Computed values

BLYP run on LaCu2Ag3 (space group P6/mmm) finished: E_f = -0.17 eV per atom
PBEsol run on HgBe3S3Se (space group R3m), +2% uniaxial strain along [11-20] finished: strain energy per atom = 2.079 meV atom⁻¹, uniaxial stress (+ tensile, − compressive) = 1.903 GPa
MS-PBEl run on cubic Co₄MoTa (space group F4̄3m, cubic) (remark: doubtful: a missing or small moment may come from starting with too little spin, or none) finished: average DOS within approximately ±0.2 eV of the Fermi level = 1.587 states/eV per atom
PBEsol run on orthorhombic TaZrAg (space group Cmme, orthorhombic) finished: ρ(300 K) = 58.8 micro-ohm cm